DFT results

Formula; Space group; Case; Functional; Remark; Result
PtSeTe; P3m1; Fe-on-Pt substitution (FePt) (site 2 of 4), doped with 6.25% iron; HSE06; -; "total spin moment per cell 0.007 μ_B; maximum local spin moment 0.015 μ_B"
Tl2HgSiTe4; I-42m; neutral Hg vacancy defect (VHg), 32-atom supercell; mBEEF; doubtful: the moment doesn't fit the electron count, so bands are partly filled on this k-mesh; "total spin moment per cell 1.21 μ_B; maximum local spin moment 0.143 μ_B"
CrPtPd6; P4/mmm; Ag-on-Pt substitution (AgPt), 1 of 4 replaced; PBEsol; doubtful; total spin moment per cell 7.899 μ_B
La3ScO6; Amm2; N-on-O substitution (NO) (next to 2 Sc), 1 of 18 replaced; vdW-DF-cx; -; "total spin moment per cell 1 μ_B; maximum local spin moment 0.648 μ_B"
monoclinic AlNbO4; C2/m; Re substituting for Nb, 1 in 6; r2SCAN; -; "total spin moment per cell 2 μ_B; maximum local spin moment 0.897 μ_B"
In5GaP5As; Pmm2; neutral P vacancy (site 4 of 5), 24-atom cell; TASK; doubtful: the moment doesn't fit the electron count, so bands are partly filled on this k-mesh; "total spin moment per cell 0.872 μ_B; maximum local spin moment 0.126 μ_B"
Sc3CrS6; R-3; Br-on-S substitution (BrS), doped with 4.17% bromine; r2SCAN+rVV10; -; "total spin moment per cell 13 μ_B; maximum local spin moment 3.187 μ_B"
Rb3KAg2Sb2; Pm; Te-on-Sb substitution (TeSb) (site 2 of 2), 1 of 8 replaced; r2SCAN; doubtful; "total spin moment per cell 0.250 μ_B; maximum local spin moment 0.010 μ_B"
KCuTe; P6_3/mmc; Zn-on-Cu substitution (ZnCu), 1 of 8 replaced; HSE06; doubtful; "total spin moment per cell 0.500 μ_B; maximum local spin moment 0.043 μ_B"
chalcopyrite MgSiAs2; -; Co-on-Si substitution (CoSi), 1 of 10 replaced; r2SCAN+rVV10; -; "total spin moment per cell 3 μ_B; maximum local spin moment 2.040 μ_B"
K2YScTe4; P2/m; neutral Y vacancy defect (VY), 32-atom supercell; HSE06; doubtful; total spin moment per cell 3 μ_B
In2GaAl4P7; Cm; neutral In vacancy defect (VIn) (site 1 of 2), 28-atom supercell; r2SCAN; doubtful: the moment doesn't fit the electron count, so bands are partly filled on this k-mesh; "total spin moment per cell 2.195 μ_B; maximum local spin moment 0.440 μ_B"